[PBE] FeNi4 in C2/m, -0.8% uniaxial strain along [100]: average volume per atom = 11.0 Å3/atom
[PET-OMAD-S (machine-learned potential)] Ti8CN3 in C222, no. 21: average volume per atom = 12.5 Å3/atom
[GW (G0W0@PBE)] rhombohedral cesium germanium bromide: theoretical min. direct gap = 2.667 eV
[vdW-DF-cx] nickel disilicide in Fm-3m, no. 225: min. optical phonon freq. at Γ (imag. as negative) = 306.3 1/cm